Calculated properties

At the LDA level, rutile TiO2 with 1 Gd for Ti and 1 F for O in 16 formula units (lowest arrangement found, stress-free, space group Cm, the ideal rutile cell's axes a ≤ b) (remark: the same calculation in PBEsol on the r2SCAN+rVV10 structure missed its lab check; the rutile cell can't hold a distortion that may lower it) shows an electronic dielectric constant along a of 6.86, an ε^∞_bb of 6.92 and an ε∞ (E ∥ c) of 7.94.